Simulation summary

Crystal; System; Functional; Remark; Result
bare Ru(0001) surface; "tetrakis(dimethylamido)hafnium adsorbed on a full inhibitor layer of benzenethiol (bound by PhSH → C6H5* + S* + ½ H2; 1.9 per nm²), less one molecule per cell,, slab cell with a surface area of 1.57 nm²"; optB88-vdW//r²SCAN+rVV10; not checked against measurements; ΔE_ads for the molecularly adsorbed state (negative = stable) -1.51 eV
dissociation of adsorbed MoO2Cl2 into adsorbed MoO2Cl and Cl on O-precovered Mo(110) (6.2 O atoms per nm²); lateral cell area: 1.12 nm²; r²SCAN+rVV10//rev-vdW-DF2; "the same calculation in rev-vdW-DF2 missed its lab check on clean surfaces' barriers; the layer rearranges into a higher form than its reference, and a lower one may exist; an adsorbed state may be short-lived; it may split as it lands; no saddle, and the path may rise further"; Ea along the proposed path (from the adsorbed reactant) 0.03 eV
InGaZnO4 (amorphous, low density, 5.53 g/cm³); "O atom (bonded to 3 In; 3.22 Å from the defect) at an O vacancy (charge 0; the missing O was bonded to 3 In and 1 Ga; nearest metals In at 1.5 Å, Ga at 1.8 Å, In at 2.6 Å, In at 2.7 Å and Ga at 3.2 Å)"; HSE06 on r²SCAN geometries; "such values missed their lab check; a learned potential made the glass; includes a lasting rearrangement of the glass"; C_Q (e²qQ/h) of ¹⁷O 3.02 MHz
interstitial H in non-crystalline In-Ga oxide of metal ratio In:Ga = 1:1; 180-atom cell, configuration 2; HSE06 (relaxed in HSE06); "a learned potential made the glass; the activation energy is too high, to judge by measurements; the highest saddle's energy is only estimated"; Em (long-range, from the deepest site), q = +1 1.37 eV
bare Co(0001) surface; MoOCl4 adsorbed, slab cell with a surface area of 0.84 nm²; r²SCAN+rVV10; the adsorbed molecule has a nearly broken bond; "adsorption-induced dipole moment per cell, positive if its positive end points away from the surface -0.22 e Å; work function change ΔΦ on adsorption 0.48 eV; zero-point energy correction to the adsorption energy -0.02 eV; harmonic entropy change of adsorption, ΔS_ads(250 °C, 1 bar) -175 J/(mol K)"
suspended 6-cation-layer-thick TiO2 membrane cut parallel to the (001) plane of anatase (I41/amd); biaxial strain ε = -2%, bare surfaces; HSE06 on r²SCAN+rVV10 geometries; "this method missed its lab check; the k-mesh can miss a band edge"; bulk-referenced ionization potential (average of the two surfaces) 8.14 eV
aqueous-phase scission of the silicon–germanium bond in SiH2(GeH3)-GeH3 (a molecular model for SiGe) by H3PO4; with 3 extra water molecules treated explicitly, 1 mol L⁻¹ etchant, direct pathway involving no adduct; PBE0-D3(BJ)/SMD//B3LYP-D4; this method missed its lab check; "G(reactant complex) − G(separated reactants) at 25 °C 27.7 kJ mol⁻¹; Gibbs energy at 25 °C of transition state 1 (Si–O formation with Si–Ge scission) with respect to the infinitely separated reactants 118.6 kJ mol⁻¹; G(intermediate) − G(separated reactants) at 25 °C (bond broken, new group on the center) 104.2 kJ mol⁻¹; Gibbs free energy of the product complex relative to the separated reactants at 25 °C -19.1 kJ mol⁻¹"
HfO2/SiO2/Si0.75Ge0.25(001) (channel strained to Si); "Si dangling bond (backed by two Ge and one Si) (charge -1; 0.3 Å into the Si0.75Ge0.25 from the Si0.75Ge0.25/SiO2 interface at the channel's lower face; nearest its centre are Si at 0.0 Å, Ge at 2.4 Å and Si at 2.4 Å) in a stack"; PBEsol on HSE06 geometries; "atoms' shifts narrowly missed their lab check; one small model of the interface; the alloy is an ordered stand-in"; "O 1s ΔBE due to the defect (initial state, single atom, r = 3.5 Å from the defect centre) -0.26 eV; mean initial-state Si 2p core-level shift (CLS) in binding energy due to the defect for 3 atoms at 3.8 Å from its centre -0.31 eV; O 1s ΔBE due to the defect (initial state, single atom, r = 3.8 Å from the defect centre) -0.23 eV; mean initial-state Si 2p core-level shift (CLS) in binding energy due to the defect for 3 atoms at 3.9 Å from its centre -0.29 eV"
solution-phase reaction H2O2 + Si(OH)(GeH3)2(SiH3) → H2O + Si(OH)(GeH3)2(OSiH3) (solvent: water); in pure water, 1 M undissociated molecules, continuum solvation only; PBE0-D3(BJ)/SMD//B3LYP-D4; checked against only a few measurements; reaction free energy at 25 °C -490.8 kJ mol⁻¹
silicon; defect pair of a F interstitial and a substitutional Ge impurity, charge -1, C3v symmetry, atom: the defect's F, with 1 Si as neighbours; RPBE at r²SCAN's lattice; may depend on the cell's size and k-points; Einstein frequency along the stiffest axis (all other atoms fixed) 228 cm-1
wurtzite AlN with B on 4.17% of the cation sites; stress-free, one quasi-random Al46B2N48 cell, uniform polarization reversal through the layered hexagonal structure; DFT-r2SCAN; not checked against measurements; "switching barrier Eb 264.4 meV per formula unit; E_reversed − E_initial (dopants fixed in place) 0.0 meV per formula unit"
freestanding Hf0.5Zr0.5O2 membrane with (011) faces and 12 cation layers, derived from the polar oIII polymorph (Pca2_1); polar axis along c, alternating Hf and Zr planes, clean surfaces labeled by the as-cut polarization; LDA on r²SCAN+rVV10 geometries; not checked against measurements; energy of the parent bulk crystal relative to the bulk monoclinic (P21/c) phase 43.3 meV per cation